Computed values

formula	symmetry	case	theory	remark	result
Cd3STe2	Imm2	-	Stillinger-Weber (force field)	-	cell volume per atom 30.7 Å³/atom
HfPtS2Se2	P-3m1	neutral platinum antisite on the selenium site (PtSe), 24-atom simulation cell	r2SCAN-L	-	calculated widest band gap in the vicinity of the Fermi level 0.499 eV; calculated ε(lowest unoccupied) − ε(highest occupied) 0.499 eV
Sc2FeC2	C2/m	(010) surface, 9.2 Å film	HSE	doubtful: it includes the strain energy of another functional's geometry	E_surf 1.33 J m-2
LaNi2SbN	Cmcm	-	HSE03	-	DOS near EF (about ±0.4 eV) 0.440 states/eV per atom
Mg6Pt5Ag	-	(001) film, about 14 Å thick ({101} on the underlying tetragonal axes)	GGA-PBEsol	-	DOS near EF (about ±0.2 eV) 0.287 states/eV per atom
In5As3S3	Pm	neutral vacancy on the indium sublattice (VIn) (next to 3 As and 1 S), 33-atom simulation cell	r²SCAN	-	mean radial shift ⟨Δr⟩ of the defect's first neighbours (negative if inward) -0.567 angstrom; maximum atomic displacement in the host lattice 1.346 angstrom
BaZnGa	Pnma	neutral interstitial zinc (Zn_i), 24-atom simulation cell	HSE	-	DOS near EF (about ±0.4 eV) 0.459 states/eV per atom
Nb2VWC3	R3m	neutral tungsten antisite on the vanadium site (W_V), 28-atom simulation cell	N12	-	DOS near EF (about ±0.4 eV) 0.408 states/eV per atom
YAsTe	P4/nmm	-	AM05	-	DOS near EF (about ±0.4 eV) 0.338 states/eV per atom
Ba2Pd4InSn3	C222	substitutional zinc impurity at the palladium site (ZnPd) (site 2 of 3), substituted fraction x = 1/12	GGA-PBEsol	-	lattice parameter a 6.665 angstrom; lattice parameter b 6.677 angstrom; unit-cell edge length c 10.69 angstrom; average bond length at the dopant site (4 nearest neighbors) 2.702 angstrom; volumetric strain based on volume per atom 0.170 %
Ag3Al5	P4mm	substitutional lead impurity at the aluminum site (PbAl) (site 5 of 5), substituted fraction x = 1/20	r²SCAN	-	substitution energy 1.48 eV
Ca2RhAgN	P4/mmm	neutral vacancy on the rhodium sublattice (VRh), 30-atom simulation cell	r²SCAN	-	mean radial shift ⟨Δr⟩ of the defect's first neighbours (negative if inward) 0.065 angstrom; maximum atomic displacement in the host lattice 0.069 angstrom
VCrFe2	F-43m	-	GGA-PBEsol	-	lattice parameter a 5.632 angstrom; theoretical density 7.981 g/cc; average nearest-neighbor distance ⟨dNN⟩ 2.439 angstrom; shortest interatomic contact 2.439 angstrom
MgGa3	Pm-3m	-	r²SCAN	doubtful	DOS near EF (about ±0.4 eV) 0.384 states/eV per atom
Sr4Ni4Sn2SiGe5	Cm	-	HSEsol	-	DOS near EF (about ±0.4 eV) 0.365 states/eV per atom
Ni5Al2Ge	C2/m	-	r²SCAN	-	DOS near EF (about ±0.4 eV) 0.548 states/eV per atom
SrAg2GaSn	I4mm	Zn substituting for Ag, 1 in 10	r²SCAN	-	DOS near EF (about ±0.4 eV) 0.391 states/eV per atom
TaNb14Mo	P4/mmm	neutral vacancy on the niobium sublattice (VNb) (site 2 of 5), relative to the pure elements, supercell of 32 atoms	vdW-DF3-opt1	doubtful: it includes the strain energy of another functional's geometry	formation energy E_f 2.70 eV
Pt4Cu2Al9	P-1	neutral copper antisite on the platinum site (CuPt) (next to 8 Al, 1 Cu and 2 Pt), 30-atom simulation cell	r²SCAN	-	DOS near EF (about ±0.4 eV) 0.204 states/eV per atom
Mg2HgZn3S6	Cm	substitutional antimony impurity at the zinc site (SbZn) (site 3 of 3), substituted fraction x = 1/9	BLYP	-	net magnetic moment of the simulation cell (spin only) 0.998 μ_B; maximum local spin moment 0.300 μ_B
Hf2IrAl8	P4/mmm	neutral oxygen interstitial (O_i), 33-atom simulation cell	SCAN	-	DOS near EF (about ±0.4 eV) 0.346 states/eV per atom
Pt2Ge	P31m	substitutional lead impurity at the platinum site (PbPt) (11-fold site), substituted fraction x = 1/18	HSE	-	substitution energy 1.92 eV
SrCu3Si2(10-10) slab	P63/mmc	slab thickness = 10.4 Å	HISS	-	work function 3.91 eV
AgCrTeF2	P2/m	O substituting for F, 1 in 12	HSE	-	DOS near EF (about ±0.4 eV) 0.145 states/eV per atom; spin polarisation of the electronic states near the Fermi level 45.32 %; net magnetic moment of the simulation cell (spin only) 19.55 μ_B; maximum local spin moment 2.983 μ_B
epsilon-tantalum nitride	P-62m	-	HSE	-	DOS near EF (about ±0.4 eV) 0.077 states/eV per atom
NiAu2Zn3	-	(101)-oriented film, around 9 Å in thickness, indices relative to the ordered structure's axes, outermost Au exchanged for Pt	HSE	-	calculated electronic band gap 0.00 eV
Mg2YPd4Al(11-20) slab	R-3m	slab thickness = 6.8 Å	r2SCAN+D3(BJ)	-	DOS near EF (about ±0.2 eV) 0.453 states/eV per atom
MgY2Ag	Fm-3m	Au substituting for Ag, 1 in 8	r²SCAN	-	substitution energy -1.18 eV
Sr4Cu2Al3(010) slab	C2/m	slab thickness = 4.0 Å	PET-OMat-S (machine-learned potential)	-	E_surf 0.60 J m-2
SrYZn2Ga2(11-20) slab	P-3m1	slab thickness = 8.9 Å	r²SCAN	-	average nearest-neighbor distance ⟨dNN⟩ 2.719 angstrom; separation of the film's two opposite outermost atomic planes 7.232 angstrom; shortest interatomic contact 2.499 angstrom
V2GaC(11-20) slab	R3m	slab thickness = 5.8 Å	MACE-MPA-0 (machine-learned potential)	-	E_surf 2.60 J m-2
Pt2Ni3CuAl6	Cm	-	HSE	-	DOS near EF (about ±0.4 eV) 0.220 states/eV per atom